monoclinic HfO2(001) after fluorination, with 7.6 F atoms/nm² in bridge sites, surface Hf atom (bonded to 4 O and 2 F, and to Cl of the adsorbate; 1.1 Å below the adsorbate-free surface's top heavy atom) beside intact adsorbed ZrCl4, areal coverage of 0.95 per square nanometer / PBEsol ΔSCF on r²SCAN+rVV10 geometries (remark: its lab check passed, but had no case like this; one of several forms of this termination; the surface is metastable, as it has a lower form; its calibration, in a metal, may not carry over; less sure for a transition metal in a compound) / binding energy Eb of the hafnium 4f7/2 level with respect to the vacuum level of the surface without adsorbates (calibrated to one measured line) 22.55 eV